Calculated properties

Crystal; Symmetry; Functional; Mean atomic volume [Å^3/atom]
Ba2Mn3Pd7O14; C2/m; PBE+U; 14.0